Task: estimate the r2SCAN meta-GGA result for Y2MnCoSi2 [P-4m2].
Answer: (ρλ)_max (worst transport axis) 29.7 ×10⁻¹⁶ Ω m² and spin polarization of the current 7 %

Q: What does r2SCAN meta-GGA give for Sc2TaRh5B2 [P4/mbm]?
A: The (ρλ)_max (worst transport axis) is 58.3 ×10⁻¹⁶ Ω m².

Task: estimate the r2SCAN meta-GGA result for Ti3MoCo2 [P4/mmm].
Answer: (ρλ)_max (worst transport axis) 64.9 ×10⁻¹⁶ Ω m²

Q: What does r2SCAN+rVV10 give for Na2Sn3Te6 [C2/m]?
A: The (ρλ)_max (worst transport axis) is 72.0 ×10⁻¹⁶ Ω m².

Q: What does r2SCAN meta-GGA give for BaMg2Zn2Sn2 [R-3m]?
A: The (ρλ)_max (worst transport axis) is 47.3 ×10⁻¹⁶ Ω m².

Q: What does r2SCAN meta-GGA give for Cu4Au2Zn [I4/mmm]?
A: The (ρλ)_max (worst transport axis) is 13.9 ×10⁻¹⁶ Ω m².

Q: What does r2SCAN meta-GGA give for Y2CoP [P21/m]?
A: The (ρλ)_max (worst transport axis) is 98.0 ×10⁻¹⁶ Ω m².

Q: What does r2SCAN meta-GGA give for SrInGa2 [Pnma]?
A: The (ρλ)_max (worst transport axis) is 57.3 ×10⁻¹⁶ Ω m².

Q: What does r2SCAN+rVV10 give for NiIrBi6 [C2/m]?
A: The (ρλ)_max (worst transport axis) is 35.1 ×10⁻¹⁶ Ω m².

Q: What does r2SCAN meta-GGA give for Sr2ZnPtO6 [C2/m]?
A: The (ρλ)_max (worst transport axis) is 49.5 ×10⁻¹⁶ Ω m² and the spin polarization of the current is -100 %.

Q: What does r2SCAN meta-GGA give for Ca3Ga2 [Immm]?
A: The (ρλ)_max (worst transport axis) is 35.4 ×10⁻¹⁶ Ω m².

Q: What does r2SCAN meta-GGA give for Ni6RuPt5 [Immm]?
A: The (ρλ)_max (worst transport axis) is 9.30 ×10⁻¹⁶ Ω m² and the spin polarization of the current is 42 %.

Q: What does r2SCAN meta-GGA give for LaCu2Au4 [I4/mmm]?
A: The (ρλ)_max (worst transport axis) is 14.5 ×10⁻¹⁶ Ω m².

Q: What does r2SCAN meta-GGA give for CaNiAsH2 [P63/mmc]?
A: The (ρλ)_max (worst transport axis) is 19.4 ×10⁻¹⁶ Ω m².

Q: What does r2SCAN meta-GGA give for Sr3Ag2Au4 [C2/m]?
A: The (ρλ)_max (worst transport axis) is 33.4 ×10⁻¹⁶ Ω m².

Q: What does r2SCAN meta-GGA give for Sr3Ga2Ge4 [C2/m]?
A: The (ρλ)_max (worst transport axis) is 360 ×10⁻¹⁶ Ω m².

Task: estimate the r2SCAN meta-GGA result for YScNiCu [Amm2].
Answer: (ρλ)_max (worst transport axis) 24.9 ×10⁻¹⁶ Ω m²

Task: estimate the r2SCAN meta-GGA result for Y2CuGe2 [C2/m].
Answer: (ρλ)_max (worst transport axis) 42.4 ×10⁻¹⁶ Ω m² and spin polarization of the current 18 %

Q: What does r2SCAN meta-GGA give for Zr2IrPt [Amm2]?
A: The (ρλ)_max (worst transport axis) is 15.4 ×10⁻¹⁶ Ω m².

Q: What does r2SCAN meta-GGA give for BaCuTe2S4 [I-42m]?
A: The (ρλ)_max (worst transport axis) is 58.9 ×10⁻¹⁶ Ω m².

Task: estimate the r2SCAN meta-GGA result for IrCu4Zn4 [I4/mmm].
Answer: (ρλ)_max (worst transport axis) 13.6 ×10⁻¹⁶ Ω m²

Q: What does r2SCAN+rVV10 give for Ca5As2 [P-1]?
A: The (ρλ)_max (worst transport axis) is 539 ×10⁻¹⁶ Ω m².

Task: estimate the r2SCAN meta-GGA result for PdPt14Sb [Cmmm].
Answer: (ρλ)_max (worst transport axis) 7.66 ×10⁻¹⁶ Ω m²

Q: What does r2SCAN meta-GGA give for TmMgIn [P-62m]?
A: The (ρλ)_max (worst transport axis) is 88.4 ×10⁻¹⁶ Ω m².

Q: What does r2SCAN+rVV10 give for Sn3Sb2Se [P21/c]?
A: The (ρλ)_max (worst transport axis) is 21.1 ×10⁻¹⁶ Ω m².

Q: What does r2SCAN meta-GGA give for MnRh4Sn2 [R-3m]?
A: The (ρλ)_max (worst transport axis) is 35.6 ×10⁻¹⁶ Ω m².

Task: estimate the r2SCAN meta-GGA result for Pd5Pt6Al [Cmmm].
Answer: (ρλ)_max (worst transport axis) 9.32 ×10⁻¹⁶ Ω m² and spin polarization of the current 3 %

Q: What does r2SCAN meta-GGA give for Ca2RhAl3 [P63/mmc]?
A: The (ρλ)_max (worst transport axis) is 24.7 ×10⁻¹⁶ Ω m².

Q: What does r2SCAN meta-GGA give for Cu2NiGe [I4/mmm]?
A: The (ρλ)_max (worst transport axis) is 11.5 ×10⁻¹⁶ Ω m².

Task: estimate the r2SCAN meta-GGA result for PuRhGa [P-62m].
Answer: (ρλ)_max (worst transport axis) 37.3 ×10⁻¹⁶ Ω m²

Task: estimate the r2SCAN meta-GGA result for ZrTa3N6 [P21/m].
Answer: (ρλ)_max (worst transport axis) 111 ×10⁻¹⁶ Ω m²

Q: What does r2SCAN meta-GGA give for Ni3In2Sn [P6/mmm]?
A: The (ρλ)_max (worst transport axis) is 17.7 ×10⁻¹⁶ Ω m².